Computed values

compound	case	theory	remark	result
HF/Si(100)-(2×1)-Br (one Br bonded to each dimer atom)	molecular adsorbate, areal density 0.85 nm⁻²	rev-vdW-DF2//r2SCAN+rVV10	not checked against measurements	energy of adsorption, negative when adsorption is favorable -0.16 eV
AlMe3 adsorbed on bare α-quartz SiO2(0001), closed by siloxane bridges	molecular adsorbate, areal density 0.70 nm⁻²	RPA+rSE@PBEsol//r2SCAN+rVV10	not checked against measurements; counts from the monomer, though the vapour can be largely dimers	energy of adsorption, negative when adsorption is favorable -0.51 eV
MeOH adsorbed on bare monoclinic HfO2(-111)	molecular adsorbate, areal density 0.76 nm⁻²	rev-vdW-DF2//r2SCAN+rVV10	-	energy of adsorption, negative when adsorption is favorable -1.36 eV
HF on the (110) surface of molybdenum	-	optB88-vdW//rev-vdW-DF2	the same calculation in rev-vdW-DF2 missed its lab check	E_ad (negative = bound) -0.32 eV
COS on Ru(0001)-(1×1)-H with H in fcc hollow sites	molecular adsorbate, areal density 0.99 nm⁻²	vdW-DF2	not checked against measurements; partly dissociated, with a bond stretched by over 18%; at best metastable, as a reacted form is lower in r2SCAN+rVV10	energy of adsorption, negative when adsorption is favorable 0.60 eV
MoCl3 on the Si-terminated (110) surface of Mo5Si3	-	RPBE//rev-vdW-DF2	the same calculation in rev-vdW-DF2 missed its lab check	E_ad (negative = bound) -3.22 eV; formation energy, ΔE_form, using solid Mo, HCl gas and H2 gas as references -2.65 eV
BuOH adsorbed on amorphous Si2N2O with 1.7 NH2, 3.4 OH and 3.4 NH per nm²	molecular adsorbate, areal density 0.85 nm⁻²	ωB97M-V//r2SCAN+rVV10	not checked against measurements; one small patch, and a learned potential made the glass; the surface is metastable, as it has a lower form	energy of adsorption, negative when adsorption is favorable -1.07 eV
W(CO)6 on β-Si3N4(0001) with surface coverages of 6.0 NH2/nm² and 6.0 NH/nm²	molecular adsorbate, areal density 0.67 nm⁻²	ωB97M-V//r2SCAN+rVV10	not checked against measurements; at best metastable, as a reacted form is lower in r2SCAN+rVV10	energy of adsorption, negative when adsorption is favorable -0.45 eV